DFT results

substitutional Al on Si site 1 of plane 4, with 4 Si nearest neighbors, in sample 14 of an amorphous Ti0.50Si0.50 contact to Si by HSE06 + spin-orbit coupling → energy of segregation from the bulk -0.92 eV, electron SBH shift 0.618 eV
Sb substituting for Ge in plane 2 at the interface of amorphous Ti0.33(Si,Ge)0.67 on Si0.5Ge0.5 (site 4, with 1 Ti, 3 Ge and 1 Si neighbors, sample 4) by HSE06 + spin-orbit coupling → energy of segregation from the bulk -0.4 eV, electron SBH shift -0.236 eV